Within r2SCAN+rVV10, La₄Sb₂AsS in P2/m is found to have an unscreened Drude plasma frequency ħω_p of 3.12 eV, a position of the lowest plasmon resonance of 0.90 eV, an optical transparency window width ΔE above the plasmon of 0.19 eV, a percentage of solar radiation absorbed by an opaque slab of 65 %, a visible light transmittance of a 10 nm film of 47 % and a hyperbolic window width of 0.00 eV.
Within r2SCAN, Zr₂CoRu in P4/mmm is found to have an unscreened Drude plasma frequency ħω_p of 4.40 eV, a position of the lowest plasmon resonance of 13.15 eV, a percentage of solar radiation absorbed by an opaque slab of 47 %, a visible light transmittance of a 10 nm film of 22 %, a hyperbolic window width of 0.00 eV and a mean ε2 over 800–2500 nm (interband only, no Drude term) of 20.
Within r2SCAN, Ta₃MoMn₂ in P4/mmm is found to have an unscreened Drude plasma frequency ħω_p of 5.21 eV, a minimum unscreened ħω_p over polarizations of 4.49 eV, a position of the lowest plasmon resonance of 22.18 eV, a percentage of solar radiation absorbed by an opaque slab of 41 %, a visible light transmittance of a 10 nm film of 13 % and a hyperbolic window width of 0.00 eV.
TaRhIrPt in Pmmm was studied in r2SCAN, where its unscreened Drude plasma frequency ħω_p equals 4.76 eV, its minimum unscreened ħω_p over polarizations equals 4.54 eV, its percentage of solar radiation absorbed by an opaque slab equals 42 %, its visible light transmittance of a 10 nm film equals 10 %, its hyperbolic window width equals 0.00 eV and its mean ε2 over 800–2500 nm (interband only, no Drude term) equals 28.